Simulation summary

At the HSE06 level, La2CeO5 (P21/m) shows a computed lowest direct bandgap of 3.62 eV.